{"compound": "TaNbN", "space_group": "P4/nmm, No. 129", "method": "PET-OMAD-S (machine-learned potential)", "Hill shear modulus [GPa]": 95.10, "polycrystalline Young's modulus (Hill) [GPa]": 250.9, "single-crystal elastic constant C11 [GPa]": 365.9, "single-crystal elastic constant C12 [GPa]": 230.9, "single-crystal elastic constant C13 [GPa]": 141.5, "single-crystal elastic constant C33 [GPa]": 340.2}
{"compound": "Cs2TeCl4Br2", "space_group": "I4/mmm", "method": "PET-OMat-S (machine-learned potential)", "atomic volume [Å³/atom]": 37}